Calculations on Al2In2SrBaTe8 [P422, tetragonal] with r²SCAN+rVV10 (remark: doubtful: it includes the strain energy of another functional's geometry) yield an energy of mixing from BaInAlTe4 and SrInAlTe4 in the P4/nbm structure of 0.684 meV/atom.